Simulation summary

| Crystal | Case | Theory | Remark | Result |
|---|---|---|---|---|
| glassy InGaZnO$_{4}$ | interstitial H (charge 0; as H on metal; nearest metals Zn at 1.9 Å, In at 2.7 Å, Ga at 2.9 Å, Ga at 3.2 Å and In at 3.2 Å) | r2SCAN | not checked against measurements; a learned potential made the glass; the structure isn't a minimum in HSE06; this form is never the stable one in HSE06 | standard deviation of the whole ESR pattern from In, Ga and H hyperfine splittings 21.4 mT; standard deviation of the whole ESR pattern from In, Ga and H hyperfine splittings (without the nucleus that adds most) 8.3 mT; participation ratio of the spin (as a share of a cell of about 170 atoms) 0.025 |
| non-crystalline Ga-Zn oxide of metal composition Ga:Zn = 5:1 | O vacancy (charge +1; the missing O was bonded to 2 Ga and 1 Zn; nearest metals Ga at 1.6 Å, Zn at 2.0 Å, Ga at 2.5 Å, Ga at 2.8 Å and Ga at 3.2 Å) | HSE06 on r2SCAN geometries | not checked against measurements; a learned potential made the glass; this form is never the stable one in HSE06 | standard deviation of the whole ESR pattern from In, Ga and H hyperfine splittings 119.3 mT; standard deviation of the whole ESR pattern from In, Ga and H hyperfine splittings (without the nucleus that adds most) 5.8 mT; participation ratio of the spin (as a share of a cell of about 170 atoms) 0.023 |
| amorphous indium gallium zinc oxide with an atomic ratio of In:Ga:Zn = 2:1:3 | O vacancy (charge +1; the missing O was bonded to 3 In and 1 Zn; nearest metals Zn at 1.9 Å, In at 2.1 Å, In at 2.6 Å, In at 2.6 Å and In at 3.2 Å) | LAK on r2SCAN geometries | not checked against measurements; a learned potential made the glass; it may ionize in a larger cell; this form is never the stable one in HSE06 | standard deviation of the whole ESR pattern from In, Ga and H hyperfine splittings 126.1 mT; standard deviation of the whole ESR pattern from In, Ga and H hyperfine splittings (without the nucleus that adds most) 8.9 mT; participation ratio of the spin (as a share of a cell of about 160 atoms) 0.057 |
| amorphous In-Zn oxide (In:Zn = 1:2) | O vacancy (charge +1; the missing O was bonded to 4 In; nearest metals In at 1.9 Å, In at 2.1 Å, In at 2.5 Å, Zn at 2.9 Å and In at 2.9 Å) | HSE06 on r2SCAN geometries | not checked against measurements; a learned potential made the glass; it may ionize in a larger cell; this form is never the stable one in HSE06 | standard deviation of the whole ESR pattern from In, Ga and H hyperfine splittings 232.3 mT; standard deviation of the whole ESR pattern from In, Ga and H hyperfine splittings (without the nucleus that adds most) 104.7 mT; participation ratio of the spin (as a share of a cell of about 160 atoms) 0.065 |
| non-crystalline Ga-Zn oxide of metal composition Ga:Zn = 1:5 | O vacancy holding one H (charge 0; as H on metal; the missing O was bonded to 5 Zn; nearest metals Zn at 2.0 Å, Zn at 2.2 Å, Zn at 2.2 Å, Zn at 2.4 Å and Zn at 2.4 Å) | LAK on r2SCAN geometries | not checked against measurements; a learned potential made the glass; it may ionize in a larger cell; this form is never the stable one in HSE06 | standard deviation of the whole ESR pattern from In, Ga and H hyperfine splittings 6.1 mT; standard deviation of the whole ESR pattern from In, Ga and H hyperfine splittings (without the nucleus that adds most) 1.7 mT; participation ratio of the spin (as a share of a cell of about 150 atoms) 0.060 |
| amorphous indium gallium zinc oxide with an atomic ratio of In:Ga:Zn = 1:1:2 | O vacancy (charge +1; the missing O was bonded to 2 In and 2 Zn; nearest metals Zn at 2.0 Å, In at 2.1 Å, In at 2.3 Å, Zn at 2.4 Å and In at 3.2 Å) | r2SCAN | not checked against measurements; a learned potential made the glass; this form is never the stable one in HSE06 | standard deviation of the whole ESR pattern from In, Ga and H hyperfine splittings 240.9 mT; standard deviation of the whole ESR pattern from In, Ga and H hyperfine splittings (without the nucleus that adds most) 54.5 mT; participation ratio of the spin (as a share of a cell of about 160 atoms) 0.084 |
| glassy Ga$_{2}$O$_{3}$ | interstitial H (charge 0; as unbonded H; nearest metals Ga at 2.4 Å, Ga at 2.4 Å, Ga at 2.5 Å, Ga at 2.7 Å and Ga at 3.0 Å) | HSE06 on r2SCAN geometries | not checked against measurements; a learned potential made the glass; this form is never the stable one in HSE06 | standard deviation of the whole ESR pattern from In, Ga and H hyperfine splittings 23.8 mT; standard deviation of the whole ESR pattern from In, Ga and H hyperfine splittings (without the nucleus that adds most) 3.5 mT; participation ratio of the spin (as a share of a cell of about 180 atoms) 0.015 |
| non-crystalline In-Ga oxide of metal composition In:Ga = 2:1 | O vacancy (charge +1; the missing O was bonded to 4 In; nearest metals In at 2.1 Å, In at 2.2 Å, In at 2.3 Å, In at 2.7 Å and Ga at 3.6 Å) | r2SCAN | not checked against measurements; a learned potential made the glass; this form is never the stable one in HSE06 | standard deviation of the whole ESR pattern from In, Ga and H hyperfine splittings 229.5 mT; standard deviation of the whole ESR pattern from In, Ga and H hyperfine splittings (without the nucleus that adds most) 117.9 mT; participation ratio of the spin (as a share of a cell of about 180 atoms) 0.058 |
| non-crystalline In-Ga oxide of metal composition In:Ga = 1:5 | O vacancy (charge +1; the missing O was bonded to 3 Ga; nearest metals Ga at 1.8 Å, Ga at 1.8 Å, Ga at 2.0 Å, Ga at 3.3 Å and Ga at 3.5 Å) | LAK on r2SCAN geometries | not checked against measurements; a learned potential made the glass; this form is never the stable one in HSE06 | standard deviation of the whole ESR pattern from In, Ga and H hyperfine splittings 91.1 mT; standard deviation of the whole ESR pattern from In, Ga and H hyperfine splittings (without the nucleus that adds most) 10.2 mT; participation ratio of the spin (as a share of a cell of about 180 atoms) 0.034 |
| amorphous In-Ga-Zn oxide (In:Ga:Zn = 4:1:1) | interstitial H (charge 0; as H on metal; nearest metals In at 2.2 Å, In at 2.6 Å, Ga at 2.6 Å, In at 2.7 Å and In at 3.0 Å) | r2SCAN | not checked against measurements; a learned potential made the glass; the structure isn't a minimum in HSE06; this form is never the stable one in HSE06 | standard deviation of the whole ESR pattern from In, Ga and H hyperfine splittings 45.2 mT; standard deviation of the whole ESR pattern from In, Ga and H hyperfine splittings (without the nucleus that adds most) 23.9 mT; participation ratio of the spin (as a share of a cell of about 170 atoms) 0.025 |
| non-crystalline In-Ga oxide of metal composition In:Ga = 3:1 | O vacancy (charge +1; the missing O was bonded to 2 In and 1 Ga; nearest metals Ga at 2.0 Å, In at 2.3 Å, In at 2.4 Å, Ga at 2.9 Å and In at 3.5 Å) | LAK on r2SCAN geometries | not checked against measurements; a learned potential made the glass; it may ionize in a larger cell; this form is never the stable one in HSE06 | standard deviation of the whole ESR pattern from In, Ga and H hyperfine splittings 77.5 mT; standard deviation of the whole ESR pattern from In, Ga and H hyperfine splittings (without the nucleus that adds most) 59.2 mT; participation ratio of the spin (as a share of a cell of about 180 atoms) 0.087 |
| amorphous In-Ga-Zn oxide (In:Ga:Zn = 3:1:1) | O vacancy holding one H (charge 0; with one electron trapped on metals) | LAK on r2SCAN geometries | not checked against measurements; a learned potential made the glass; such forms are almost never the stable ones; most sites may ionize in a larger cell | standard deviation of the whole ESR pattern from In, Ga and H hyperfine splittings (mean over 5 sites) 342.8 mT; standard deviation of the whole ESR pattern from In, Ga and H hyperfine splittings (lowest of 5 sites) 148.1 mT; standard deviation of the whole ESR pattern from In, Ga and H hyperfine splittings (highest of 5 sites) 496.5 mT; scatter (1σ) of the standard deviation of the whole ESR pattern from In, Ga and H hyperfine splittings (over 5 sites) 145.6 mT |
| amorphous indium gallium zinc oxide with an atomic ratio of In:Ga:Zn = 1:4:1 | O vacancy holding one H (charge 0; as H on metal; the missing O was bonded to 2 Ga and 1 Zn; nearest metals Ga at 1.8 Å, Ga at 2.0 Å, Zn at 2.1 Å, Ga at 2.9 Å and Ga at 3.6 Å) | LAK on r2SCAN geometries | not checked against measurements; a learned potential made the glass; it may ionize in a larger cell; this form is never the stable one in HSE06 | standard deviation of the whole ESR pattern from In, Ga and H hyperfine splittings 161.3 mT; standard deviation of the whole ESR pattern from In, Ga and H hyperfine splittings (without the nucleus that adds most) 17.3 mT; participation ratio of the spin (as a share of a cell of about 170 atoms) 0.024 |
| non-crystalline In-Zn oxide of metal composition In:Zn = 1:3 | O vacancy holding two H (charge +1; with a neutral H atom or a hole on O) | r2SCAN | not checked against measurements; a learned potential made the glass; such forms are almost never the stable ones; some sites aren't minima in HSE06; some sites ionize in HSE06 | standard deviation of the whole ESR pattern from In, Ga and H hyperfine splittings (mean over 4 sites) 11.0 mT; standard deviation of the whole ESR pattern from In, Ga and H hyperfine splittings (lowest of 4 sites) 7.9 mT; standard deviation of the whole ESR pattern from In, Ga and H hyperfine splittings (highest of 4 sites) 14.2 mT; scatter (1σ) of the standard deviation of the whole ESR pattern from In, Ga and H hyperfine splittings (over 4 sites) 2.8 mT |
| non-crystalline Ga-Zn oxide of metal composition Ga:Zn = 2:1 | O vacancy (charge +1; the missing O was bonded to 2 Ga and 1 Zn; nearest metals Zn at 1.6 Å, Ga at 1.7 Å, Ga at 3.1 Å, Ga at 3.3 Å and Ga at 3.3 Å) | HSE06 on r2SCAN geometries | not checked against measurements; a learned potential made the glass; this form is never the stable one in HSE06 | standard deviation of the whole ESR pattern from In, Ga and H hyperfine splittings 55.7 mT; standard deviation of the whole ESR pattern from In, Ga and H hyperfine splittings (without the nucleus that adds most) 5.2 mT; participation ratio of the spin (as a share of a cell of about 170 atoms) 0.037 |
| amorphous indium gallium zinc oxide with an atomic ratio of In:Ga:Zn = 1:3:2 | O vacancy (charge +1; the missing O was bonded to 2 In and 1 Ga; nearest metals In at 1.6 Å, In at 2.3 Å, Ga at 2.8 Å, Zn at 3.3 Å and Ga at 3.4 Å) | LAK on r2SCAN geometries | not checked against measurements; a learned potential made the glass; this form is never the stable one in HSE06 | standard deviation of the whole ESR pattern from In, Ga and H hyperfine splittings 444.0 mT; standard deviation of the whole ESR pattern from In, Ga and H hyperfine splittings (without the nucleus that adds most) 34.6 mT; participation ratio of the spin (as a share of a cell of about 170 atoms) 0.035 |
| amorphous In-Zn oxide (In:Zn = 1:5) | interstitial H (charge 0; as H on metal; nearest metals Zn at 1.8 Å, In at 2.0 Å, Zn at 2.8 Å, Zn at 2.9 Å and Zn at 3.0 Å) | HSE06 on r2SCAN geometries | not checked against measurements; a learned potential made the glass; the structure isn't a minimum in HSE06; this form is never the stable one in HSE06 | standard deviation of the whole ESR pattern from In, Ga and H hyperfine splittings 27.9 mT; standard deviation of the whole ESR pattern from In, Ga and H hyperfine splittings (without the nucleus that adds most) 17.2 mT; participation ratio of the spin (as a share of a cell of about 150 atoms) 0.039 |
| amorphous In-Ga-Zn oxide (In:Ga:Zn = 5:1:3) | O vacancy (charge +1; the missing O was bonded to 2 In and 2 Zn; nearest metals Zn at 2.0 Å, Zn at 2.0 Å, In at 2.5 Å, In at 2.7 Å and Zn at 2.8 Å) | LAK on r2SCAN geometries | not checked against measurements; a learned potential made the glass; it may ionize in a larger cell; this form is never the stable one in HSE06 | standard deviation of the whole ESR pattern from In, Ga and H hyperfine splittings 18.7 mT; standard deviation of the whole ESR pattern from In, Ga and H hyperfine splittings (without the nucleus that adds most) 15.5 mT; participation ratio of the spin (as a share of a cell of about 170 atoms) 0.064 |
| non-crystalline In-Zn oxide of metal composition In:Zn = 1:1 | O vacancy (charge +1; the missing O was bonded to 1 In and 2 Zn; nearest metals Zn at 1.7 Å, Zn at 2.0 Å, In at 2.4 Å, In at 3.4 Å and Zn at 3.6 Å) | r2SCAN | not checked against measurements; a learned potential made the glass; the structure isn't a minimum in HSE06; it may ionize in a larger cell; this form is never the stable one in HSE06 | standard deviation of the whole ESR pattern from In, Ga and H hyperfine splittings 18.0 mT; standard deviation of the whole ESR pattern from In, Ga and H hyperfine splittings (without the nucleus that adds most) 12.7 mT; participation ratio of the spin (as a share of a cell of about 160 atoms) 0.054 |
| amorphous In-Ga-Zn oxide (In:Ga:Zn = 1:1:4) | interstitial H (charge 0; as H on metal; nearest metals Zn at 1.7 Å, Zn at 2.0 Å, Zn at 3.0 Å, Zn at 3.2 Å and In at 3.3 Å) | r2SCAN | not checked against measurements; a learned potential made the glass; the structure isn't a minimum in HSE06; this form is never the stable one in HSE06 | standard deviation of the whole ESR pattern from In, Ga and H hyperfine splittings 15.3 mT; standard deviation of the whole ESR pattern from In, Ga and H hyperfine splittings (without the nucleus that adds most) 2.9 mT; participation ratio of the spin (as a share of a cell of about 160 atoms) 0.043 |
| amorphous indium gallium zinc oxide with an atomic ratio of In:Ga:Zn = 2:1:1 | O vacancy holding one H (charge 0; as H on metal; the missing O was bonded to 3 In and 1 Ga; nearest metals In at 1.8 Å, In at 2.4 Å, Ga at 2.5 Å, In at 3.5 Å and In at 3.6 Å) | HSE06 on r2SCAN geometries | not checked against measurements; a learned potential made the glass; this form is never the stable one in HSE06 | standard deviation of the whole ESR pattern from In, Ga and H hyperfine splittings 45.0 mT; standard deviation of the whole ESR pattern from In, Ga and H hyperfine splittings (without the nucleus that adds most) 14.9 mT; participation ratio of the spin (as a share of a cell of about 170 atoms) 0.037 |
| amorphous In-Ga oxide (In:Ga = 1:1) | O vacancy (charge +1; the missing O was bonded to 2 In and 1 Ga; nearest metals In at 1.9 Å, In at 2.0 Å, Ga at 2.3 Å, Ga at 3.6 Å and Ga at 3.6 Å) | LAK on r2SCAN geometries | not checked against measurements; a learned potential made the glass; this form is never the stable one in HSE06 | standard deviation of the whole ESR pattern from In, Ga and H hyperfine splittings 365.1 mT; standard deviation of the whole ESR pattern from In, Ga and H hyperfine splittings (without the nucleus that adds most) 92.5 mT; participation ratio of the spin (as a share of a cell of about 180 atoms) 0.046 |
| amorphous indium gallium zinc oxide with an atomic ratio of In:Ga:Zn = 2:3:1 | O vacancy (charge +1; the missing O was bonded to 1 In and 2 Ga; nearest metals Ga at 1.8 Å, In at 1.9 Å, Ga at 2.8 Å, Ga at 3.2 Å and Ga at 3.6 Å) | LAK on r2SCAN geometries | not checked against measurements; a learned potential made the glass; this form is never the stable one in HSE06 | standard deviation of the whole ESR pattern from In, Ga and H hyperfine splittings 191.9 mT; standard deviation of the whole ESR pattern from In, Ga and H hyperfine splittings (without the nucleus that adds most) 44.5 mT; participation ratio of the spin (as a share of a cell of about 170 atoms) 0.048 |
| amorphous indium gallium zinc oxide with an atomic ratio of In:Ga:Zn = 1:2:1 | O vacancy (charge +1; the missing O was bonded to 2 Ga and 1 Zn; nearest metals Zn at 1.8 Å, Ga at 1.9 Å, Ga at 2.3 Å, Ga at 2.9 Å and Ga at 3.6 Å) | HSE06 on r2SCAN geometries | not checked against measurements; a learned potential made the glass; this form is never the stable one in HSE06 | standard deviation of the whole ESR pattern from In, Ga and H hyperfine splittings 80.9 mT; standard deviation of the whole ESR pattern from In, Ga and H hyperfine splittings (without the nucleus that adds most) 14.7 mT; participation ratio of the spin (as a share of a cell of about 170 atoms) 0.032 |